Computed values

orthorhombic CsCdAuS2 [Cmme, no. 67], neutral Cd vacancy, Cd-rich regime by DFT-r2SCAN → formation enthalpy 3.06 eV
tetragonal ordered Mg0.25Zn0.75Se [I-42m, no. 121], Bi replacing Se by the study of a defect (r2SCAN, against HSE06's band edges) → defect formation energy at mid-gap under the most favorable growth conditions 1.76 eV
In3TaO7 [P-1] by DFT-HSE06 → formation energy per atom -1.97 eV atom⁻¹
trigonal ordered Mg0.8Zn0.2Se [P3m1, no. 156] by an optimally tuned hybrid (PBE-based) → tuned short-range exact-exchange admixture 38.9 %, Wannier function spread (tuning orbital) 2.38 Å²